Calculated properties

Within r²SCAN with spin–orbit coupling, C6H10F6N2Si in P2/c is found to have a valence spin splitting of 0.00 meV, a valence spin splitting coefficient α of 0.00 eV Å, a conduction spin splitting of 0.00 meV and a conduction spin splitting coefficient α of 0.00 eV Å.
KHAs2O6 in P21/c was studied in r²SCAN with spin–orbit coupling, where its valence spin splitting equals 0.00 meV, its valence spin splitting coefficient α equals 0.00 eV Å, its conduction spin splitting equals 0.00 meV and its conduction spin splitting coefficient α equals 0.00 eV Å.
Within r²SCAN with spin–orbit coupling, N2TeSe2 in C2/m is found to have a valence spin splitting of 0.00 meV, a valence spin splitting coefficient α of 0.00 eV Å, a conduction spin splitting of 0.00 meV and a conduction spin splitting coefficient α of 0.00 eV Å.
BaKAsS4 in P21/m was studied in r²SCAN with spin–orbit coupling, where its valence spin splitting equals 0.00 meV, its valence spin splitting coefficient α equals 0.00 eV Å, its conduction spin splitting equals 0.00 meV and its conduction spin splitting coefficient α equals 0.00 eV Å.
Within r²SCAN with spin–orbit coupling, Sc2Ag3YSe6 in C2/m is found to have a valence spin splitting of 0.00 meV, a valence spin splitting coefficient α of 0.00 eV Å, a conduction spin splitting of 0.00 meV and a conduction spin splitting coefficient α of 0.00 eV Å.
Within r²SCAN with spin–orbit coupling, PdRb3F5 in P4/mbm is found to have a valence spin splitting of 0.00 meV, a valence spin splitting coefficient α of 0.00 eV Å, a conduction spin splitting of 0.00 meV and a conduction spin splitting coefficient α of 0.00 eV Å.
ordered Cs0.5Rb0.5AtO3 in Pm was studied in r²SCAN with spin–orbit coupling, where its valence spin splitting equals 330 meV, its valence spin splitting coefficient α equals 1.8 eV Å, its conduction spin splitting equals 640 meV and its conduction spin splitting coefficient α equals 3.1 eV Å.
Within r²SCAN with spin–orbit coupling, YPSe3S in P-1 is found to have a valence spin splitting of 0.00 meV, a valence spin splitting coefficient α of 0.00 eV Å, a conduction spin splitting of 0.00 meV and a conduction spin splitting coefficient α of 0.00 eV Å.
AuRb3Cl2 in I4/mmm was studied in r²SCAN with spin–orbit coupling, where its valence spin splitting equals 0.00 meV, its valence spin splitting coefficient α equals 0.00 eV Å, its conduction spin splitting equals 0.00 meV and its conduction spin splitting coefficient α equals 0.00 eV Å.
V2Ba5O4S8 in Cmce was studied in r²SCAN with spin–orbit coupling, where its valence spin splitting equals 0.00 meV, its valence spin splitting coefficient α equals 0.00 eV Å, its conduction spin splitting equals 0.00 meV and its conduction spin splitting coefficient α equals 0.00 eV Å.
NbAcO4 in I41/a was studied in r²SCAN with spin–orbit coupling, where its valence spin splitting equals 0.00 meV, its valence spin splitting coefficient α equals 0.00 eV Å, its conduction spin splitting equals 0.00 meV and its conduction spin splitting coefficient α equals 0.00 eV Å.
BiAlO3 in R-3 was studied in r²SCAN with spin–orbit coupling, where its valence spin splitting equals 0.00 meV, its valence spin splitting coefficient α equals 0.00 eV Å, its conduction spin splitting equals 0.00 meV and its conduction spin splitting coefficient α equals 0.00 eV Å.
AcYCs2S4 in P2/m was studied in r²SCAN with spin–orbit coupling, where its valence spin splitting equals 0.00 meV, its valence spin splitting coefficient α equals 0.00 eV Å, its conduction spin splitting equals 0.00 meV and its conduction spin splitting coefficient α equals 0.00 eV Å.
C12H13NO in P21 was studied in r²SCAN with spin–orbit coupling, where its valence spin splitting equals 0.00 meV and its conduction spin splitting equals 0.00 meV.
ordered Mg0.75Cd0.25Cl2 in R-3m was studied in r²SCAN with spin–orbit coupling, where its valence spin splitting equals 0.00 meV, its valence spin splitting coefficient α equals 0.00 eV Å, its conduction spin splitting equals 0.00 meV and its conduction spin splitting coefficient α equals 0.00 eV Å.
Within r²SCAN with spin–orbit coupling, TlBiSe2O8 in R-3 is found to have a valence spin splitting of 0.00 meV, a valence spin splitting coefficient α of 0.00 eV Å, a conduction spin splitting of 0.00 meV and a conduction spin splitting coefficient α of 0.00 eV Å.